At the DFT-r2SCAN level, intermetallic Mg<sub>4</sub>RhAg<sub>3</sub> in Im-3m, cubic shows a total magnetic moment per atom of 0.00 μB/atom.